Simulation summary

crystal, system, method, remark, result
"(OH + H)/Si(100)-(2×1) (one pair per dimer, all OH on one side of the row)", "Br atom (bonded to Hf; one of 4 alike) of intact adsorbed HfBr4, areal coverage of 0.85 per square nanometer", r²SCAN+rVV10, -, bond length Br-Hf 2.50 Å; height above the adsorbate-free surface's top heavy atom 2.8 Å
amorphous SiO2 surface at a coverage of 4.1 OH per nm², "Br atom (bonded to Hf; accepting an H bond from O; one of 4 alike) of intact adsorbed HfBr4, areal coverage of 0.69 per square nanometer", r²SCAN+rVV10, "one small patch, and a learned potential made the glass; the surface is metastable, as it has a lower form", bond length Br-Hf 2.60 Å; hydrogen-bond length from H to its acceptor (accepted from O) 2.45 Å; height above the adsorbate-free surface's top heavy atom -0.1 Å